Crystal & Symmetry & Case & Theory & Remark & ΔEf [eV/atom] \\
\hline
Ca1 Ce3 S2 Se2 & Cmmm & SL with (m, n) = (1, 1) & PET-OMat-S (machine-learned potential) & - & -1.91 \\
Hg5ZnS2Te4 & P3m1 & - & WC & doubtful: it includes the strain energy of another functional's geometry & -0.20 \\
yttrium gallium nitride (Y₃GaN) & Pm3̄m & - & hybrid DFT (HSE06) & doubtful: it includes the strain energy of another functional's geometry & -1.12 \\
PtAuNiGa intermetallic & P4/mmm & SL with (m, n) = (2, 2) & DFT (PBEsol) & - & -0.27 \\
lanthanum vanadium tungsten nitride (La₂VWN₄) & P4/mmm & SL with (m, n) = (1, 1) & r2SCAN+rVV10 & doubtful: it includes the strain energy of another functional's geometry & -1.37 \\
CuAl2-type dichromium boride & - & - & hybrid DFT (HSE06) & - & 0.31 \\
AgIn3As2Se2 & P-4m2 & - & r2SCAN+rVV10 & doubtful: it includes the strain energy of another functional's geometry & -0.42 \\
TaW₂ intermetallic & Fd3̄m & - & MS-PBEl & - & 0.08 \\
SrCuP & P-6m2 & - & DFT (PBEsol) & - & -0.84 \\
CuAlBr4 & I-4 & - & DFT (PBEsol) & - & -0.97 \\
caesium tin iodide & R3m & - & DFT (PBEsol) & - & -1.12 \\
Os₈AlGa intermetallic & P4/m & SL with (m, n) = (1, 1) & PET-MAD-S 1.6 (machine-learned potential) & - & 0.13 \\